- monoclinic CsLiCl₂ [C2/c]: r2SCAN meta-GGA mass per unit volume 2.92 g/cm3, E_hull (compound itself excluded from the hull) -4 meV per atom, E_coh 3.39 eV/atom
- monoclinic Tl₂Ag₂ThSe₄ [C2/m]: r2SCAN meta-GGA mass per unit volume 7.91 g/cm3, E_hull (compound itself excluded from the hull) -18 meV per atom, E_coh 3.82 eV/atom